Calculated properties

At the r2SCAN+rVV10 level, Al2ZnNi3 (P4/mmm) shows a ΔEf of -0.53 eV atom⁻¹.
According to vdW-DF3-opt1, RbKSiF2Cl4 (Cm) has a ΔEf of -2.25 eV atom⁻¹.
According to DFT-HSE06, TiSc2Mg (P4/mmm) has a ΔEf of 0.00 eV atom⁻¹.
According to DFT-HSE06, CdAg2GeSe2S2 (C2) (remark: doubtful: it includes the strain energy of another functional's geometry) has a ΔEf of -0.41 eV atom⁻¹.
According to MACE-MPA-0+D3(BJ) (machine-learned potential), AgScSrSe3 (Cmcm) has a ΔEf of -1.46 eV atom⁻¹.
According to DFT-PBEsol, AlAgPd2 (P4/mmm) has a ΔEf of -0.61 eV atom⁻¹.
According to mBEEF, Na2Li2HfO4 (C2/m) (remark: doubtful: it includes the strain energy of another functional's geometry) has a ΔEf of -2.61 eV atom⁻¹.
According to DFT-PBEsol, Sn4CuCo (P4/mmm) has a ΔEf of -0.07 eV atom⁻¹.
According to RPA@r2SCAN, Li2GaO2F (P-3m1) has a ΔEf of -2.54 eV atom⁻¹.
At the DFT (LDA) level, NbV2Ga3 (C2/m) shows a ΔEf of -0.24 eV atom⁻¹.
According to DFT-HSE06, TaNbCrRu (P4mm) has a ΔEf of -0.18 eV atom⁻¹.
According to r2SCAN-L, Ge2Nb4GaSiSb4 (I-42m) has a ΔEf of -0.34 eV atom⁻¹.
According to MACE-MPA-0 (machine-learned potential), La2BaO2 (I4/mmm) has a ΔEf of -2.38 eV atom⁻¹.
At the DFT-HSE06 level, Cu3AsS4 (P-43m) shows a ΔEf of -0.28 eV atom⁻¹. In experiments on Cu3AsS4 (phase not stated), the formation enthalpy is -172.2 kJ/mol (298 K, EMF).
At the SCAN level, YCuAs (P-6m2) (remark: doubtful: it includes the strain energy of another functional's geometry) shows a ΔEf of -1.04 eV atom⁻¹.
According to DFT-HSE06, NiCoY2Se6 (R-3) has a ΔEf of -1.03 eV atom⁻¹.
According to DFT (LDA), ordered Al0.5Ga0.5P0.5As0.25Sb0.25 (Pmm2) (remark: doubtful: it includes the strain energy of another functional's geometry) has a ΔEf of -0.34 eV atom⁻¹.
According to DFT-PBEsol, Mn8CN (Fm-3m) (remark: doubtful) has a ΔEf of -0.16 eV atom⁻¹.
According to r2SCAN-L, HfCu3Se2S2 (Cmm2) has a ΔEf of -0.65 eV atom⁻¹.
At the MACE-MPA-0 (machine-learned potential) level, InAu2Si3 (P-4m2) shows a ΔEf of 0.18 eV atom⁻¹.
At the r2SCAN+SOC level, CaNb2Pt2 (I4/mmm) shows a ΔEf of -0.46 eV atom⁻¹.
At the DFT-r2SCAN level, AgCuLa2Cd2P4 (Cm) shows a ΔEf of -0.84 eV atom⁻¹.
According to DFT (LDA), Cd2SnTe3 (Ama2) (remark: doubtful: it includes the strain energy of another functional's geometry) has a ΔEf of -0.26 eV atom⁻¹.
At the DFT (LDA) level, AlGaAsN (R3m) (remark: doubtful: it includes the strain energy of another functional's geometry) shows a ΔEf of -0.45 eV atom⁻¹.
At the DFT (LDA) level, TiAg3NaS4 (P-43m) (remark: doubtful: it includes the strain energy of another functional's geometry) shows a ΔEf of -0.75 eV atom⁻¹.
At the DFT-PBEsol level, TiZnCuAgSe4 (I-4) shows a ΔEf of -0.53 eV atom⁻¹.
At the PET-OMAD-S+D3(BJ) (machine-learned potential) level, AuCuIn2Te4 (I-42m) shows a ΔEf of -0.08 eV atom⁻¹.
At the DFT-r2SCAN level, ScInCu2Se3S (P1) shows a ΔEf of -0.89 eV atom⁻¹.
At the DFT-r2SCAN level, Pd2AgB (R3m) shows a ΔEf of -0.15 eV atom⁻¹.
At the DFT-r2SCAN level, ZrLiNaSe3 (C2/m) shows a ΔEf of -1.54 eV atom⁻¹.
At the PBEsol+D3(BJ) level, ordered AlSBr0.25Cl0.25I0.5 (P1) (remark: doubtful: it includes the strain energy of another functional's geometry) shows a ΔEf of -1.16 eV atom⁻¹.
At the RPA@r2SCAN level, WCo2Cu (I4/mmm) shows a ΔEf of 0.15 eV atom⁻¹.